Computed values

Calculations on aqueous [Co(C2H4NO2)3]⁻ (octahedral, quartet, ligand bound by 3 amine N and 3 carboxyl O; ligand, in any protonation state: glycinate) with ωB97M-V/SMD//B3LYP-D4 with no outer waters yield a lowest Wiberg bond order from Co to the ligand's carboxyl O of 0.16, a highest Wiberg bond order from Co to the ligand's carboxyl O of 0.17 and a Wiberg bond order from Co to the ligand's amine N of 0.18.